Calculated properties

Q: What does DFT-PBEsol give for Rb2AgInI4 in P2/m (remark: doubtful)?
A: The hole effective mass (harmonic mean over directions) is 0.936 m_0.

Task: estimate the r²SCAN+D3(BJ) result for La2YF3At6 in Cm.
Answer: hole effective mass (harmonic mean over directions) 0.528 m_0, max. Γ phonon freq. (computed cell) 267.6 cm⁻¹ and alloy formation enthalpy from the R3m parent compounds LaFAt2 and YFAt2 4.087 meV atom⁻¹

Task: estimate the DFT (r2SCAN) result for RbBe3ZnPAs2 in Pmm2.
Answer: hole effective mass (harmonic mean over directions) 0.298 m_0

Q: What does DFT (r2SCAN) give for Sb2O2S in Pnnm?
A: The hole effective mass (harmonic mean over directions) is 0.671 m_0 and the max. Γ phonon freq. (computed cell) is 634.1 cm⁻¹.

Q: What does optB88-vdW give for Pb2CdSnTe4 in R3m?
A: The hole effective mass (harmonic mean over directions) is 0.310 m_0.

Q: What does DFT (r2SCAN) give for Cs4RbCuO2S in P4/mmm (remark: doubtful)?
A: The hole effective mass (harmonic mean over directions) is 2.388 m_0.

Task: estimate the r²SCAN+rVV10 result for NaLaLiInCl6 in R3.
Answer: hole effective mass (harmonic mean over directions) 3.300 m_0

Task: estimate the MS1 result for Be2Mg2SeTe3 in R3m.
Answer: hole effective mass (harmonic mean over directions) 0.478 m_0

Task: estimate the DFT-PBEsol result for Al3Y2GaN6 in P-6m2.
Answer: hole effective mass (harmonic mean over directions) 1.429 m_0, Voigt–Reuss–Hill shear modulus 63.99 GPa, Young's modulus (Voigt–Reuss–Hill average) 169.3 GPa, elastic stiffness c11 206.2 GPa and elastic stiffness c12 153.7 GPa

Task: estimate the DFT (r2SCAN) result for MgGa2SnAs4 in I-42m.
Answer: hole effective mass (harmonic mean over directions) 0.148 m_0

Q: What does DFT-PBEsol give for CaBe5As4 in P-3m1 (remark: doubtful: the gap is so narrow that the bands may be inverted)?
A: The hole effective mass (harmonic mean over directions) is 0.261 m_0.

Q: What does DFT-PBEsol give for magnesium indium telluride (MgIn2Te4) in P-42m?
A: The hole effective mass (harmonic mean over directions) is 0.286 m_0, the Voigt–Reuss–Hill shear modulus is 13.56 GPa, the Young's modulus (Voigt–Reuss–Hill average) is 34.86 GPa, the elastic stiffness c11 is 41.13 GPa and the elastic stiffness c12 is 26.15 GPa.

Q: What does DFT (r2SCAN) give for Zr3PbO8 in I-42m (remark: doubtful: two programs disagree under PBEsol)?
A: The hole effective mass (harmonic mean over directions) is 3.945 m_0.

Q: What does DFT (r2SCAN) give for SrGaPO in P3m1?
A: The hole effective mass (harmonic mean over directions) is 0.272 m_0.

Q: What does LMBJ give for MgCu2GeTe4 in I-42m?
A: The hole effective mass (harmonic mean over directions) is 0.236 m_0.

Q: What does MGGAC give for Na2LaYSe4 in P2/m?
A: The hole effective mass (harmonic mean over directions) is 0.768 m_0.

Q: What does HLE16 give for LiZnP in P63mc?
A: The hole effective mass (harmonic mean over directions) is 0.326 m_0.

Q: What does DFT (r2SCAN) give for Mg5S3SeTe in Imm2 (remark: doubtful)?
A: The hole effective mass (harmonic mean over directions) is 0.655 m_0.

Task: estimate the DFT (r2SCAN) result for PtSiS in Pca21.
Answer: hole effective mass (harmonic mean over directions) 0.406 m_0

Task: estimate the MGGAC result for Ba4SeS2Te in Pmmm.
Answer: hole effective mass (harmonic mean over directions) 0.595 m_0

Q: What does rev-vdW-DF2 give for Zr2SnS2Se4 in P3m1 (remark: doubtful: the gap is so narrow that the bands may be inverted)?
A: The hole effective mass (harmonic mean over directions) is 0.271 m_0.

Task: estimate the DFT (r2SCAN) result for Mg5HgO6 in P-3m1 (remark: doubtful).
Answer: hole effective mass (harmonic mean over directions) 1.159 m_0

Q: What does DFT-PBEsol give for Ga2AlB2N5 in Cm (remark: doubtful)?
A: The hole effective mass (harmonic mean over directions) is 0.854 m_0.

Q: What does DFT (r2SCAN) give for LiBa4AuC2O10 in I-42m?
A: The hole effective mass (harmonic mean over directions) is 4.569 m_0.